DFT results

crystal	space group	method	theoretical excess of the least direct gap over the band gap by DD-RSH-CAM [eV]
ZrCa$_2$O$_4$	Pbam	DD-RSH-CAM with spin-orbit coupling	0.00
ordered Ge$_{0.5}$Si$_{0.5}$O$_2$	I$\bar{4}$	DD-RSH-CAM with spin-orbit coupling	0.09
BiSbO4	P-1	DD-RSH-CAM with spin-orbit coupling	0.06
C-type Lu$_2$Si$_2$O$_7$	-	DD-RSH-CAM with spin-orbit coupling	0.00
ordered AgAlSe$_{0.5}$S$_{1.5}$	C2	DD-RSH-CAM with spin-orbit coupling	0.04
HfNaCsTe$_3$	C2/c	DD-RSH-CAM with spin-orbit coupling	0.03
Mg2CdSeS2	Cmc21	DD-RSH-CAM with spin-orbit coupling	0.00
GaSI	Pca2$_1$	DD-RSH-CAM with spin-orbit coupling	0.00
SnHfO$_4$	P2/c	DD-RSH-CAM with spin-orbit coupling	0.04
orthorhombic BaSiO$_3$	-	DD-RSH-CAM with spin-orbit coupling	0.13
TaCu$_2$RbSe$_4$	Ama2	DD-RSH-CAM with spin-orbit coupling	0.03
beta-CrHgO$_4$	-	DD-RSH-CAM with spin-orbit coupling	0.00
AlCdSbSe	I2$_1$2$_1$2$_1$	DD-RSH-CAM with spin-orbit coupling	0.00
Y$_2$O$_4$	C2/m	DD-RSH-CAM with spin-orbit coupling	0.13
stannite GaZn$_2$CuSe$_4$	-	DD-RSH-CAM with spin-orbit coupling	0.00
BeZn$_3$S$_4$	R3m	DD-RSH-CAM with spin-orbit coupling	0.00
Ba3SiO5	I4/mcm	DD-RSH-CAM with spin-orbit coupling	0.03
GaAl3N4	Pm	DD-RSH-CAM with spin-orbit coupling	0.00
Zn$_2$MgSe$_3$	Imm2	DD-RSH-CAM with spin-orbit coupling	0.00
CdAg$_2$SiTe$_4$	I$\bar{4}$	DD-RSH-CAM with spin-orbit coupling	0.00
In$_4$ZnP$_4$S	R3m	DD-RSH-CAM with spin-orbit coupling	0.00
ilmenite-type ZnGeO$_3$	R$\bar{3}$	DD-RSH-CAM with spin-orbit coupling	0.21
Bi$_4$CaO$_9$	P2/c	DD-RSH-CAM with spin-orbit coupling	0.27
ordered CdGeAs$_{1.5}$P$_{0.5}$	C2	DD-RSH-CAM with spin-orbit coupling	0.00
MgCu$_2$SiTeSe$_3$	Cm	DD-RSH-CAM with spin-orbit coupling	0.00
NaGaTe2	I4/mcm	DD-RSH-CAM with spin-orbit coupling	0.25
rock-salt CaPo	-	DD-RSH-CAM with spin-orbit coupling	0.42
AlCa$_2$SrN$_3$	P2$_1$/c	DD-RSH-CAM with spin-orbit coupling	0.24
Ruddlesden-Popper ZrBa$_2$O$_4$	-	DD-RSH-CAM with spin-orbit coupling	0.20
zinc-blende CdSe	F$\bar{4}$3m	DD-RSH-CAM with spin-orbit coupling	0.00
Y3Ga3Al2SnO14	P321	DD-RSH-CAM with spin-orbit coupling	0.12
langbeinite-type Be$_3$Mg$_2$K$_2$F$_{12}$	-	DD-RSH-CAM	0.02